Computed values

| formula | system | method | remark | hydrogen binding energy relative to the interstitial 2.3 Å inside amorphous SiO2, with the Fermi level at the silicon conduction band minimum (positive if bound) [eV] |
|---|---|---|---|---|
| V_O + H near the SiO2/Si(001) interface | distance from interface 1 into the amorphous SiO2: 1.1 Å | DFT-r2SCAN | one site in one model; the defect moves or rebonds away from this site; not checked against measurements | 0.16 |